Computed values

With RPBE//rev-vdW-DF2, we obtain for Ru(CH3CH) adsorbed on the Ru (10-15) facet (remark: the same calculation in rev-vdW-DF2 missed its lab check) a formation energy (against Ru(s), CH4(g) and H2(g)) of 1.79 eV.
With optB88-vdW//rev-vdW-DF2, we obtain for CHCHCH adsorbed on Mo(110) (remark: the same calculation in rev-vdW-DF2 missed its lab check) a formation energy (against CH4(g) and H2(g)) of 1.84 eV.